Task: estimate the PET-OMat-S (machine-learned potential) result for rhombohedral In3Al2NSb4 [R3m].
Answer: enthalpy of formation 0.09 eV/atom